Simulation summary

A complex of Mg at the Hf position and Ta at the Hf position (Mg_Hf–Ta_Hf) in ordered Hf0.5Zr0.5O2 [No. 7] (polar orthorhombic phase, Hf and Zr in alternate (001) planes, charge -2, spin 1/2, about C1 symmetry, nucleus: Ta with 7 O at 2.01 to 2.31 Å, part of the defect and with the most spin) was studied in DD-PBE0 on HSE06 geometries (remark: transition-metal guests' couplings missed their lab check; the orbital term is left out, and may be large; the isotropic part lacks core polarization), where its axial ¹⁸¹Ta hyperfine coupling b (A∥ = a + 2b) equals -74.8 MHz. Ba on Hf's site next to Ta on Hf's site in monoclinic HfO2 [P21/c] (charge -2, spin 1/2, about C1 symmetry, nucleus: Ta with 7 O at 1.94 to 2.35 Å, part of the defect and with the most spin) was studied in r2SCAN on HSE06 geometries (remark: transition-metal guests' couplings missed their lab check; the orbital term is left out, and may be large; the isotropic part lacks core polarization; in a test radical the isotropic part was over 25% off the all-electron value), where its axial ¹⁸¹Ta hyperfine coupling b (A∥ = a + 2b) equals -58.2 MHz.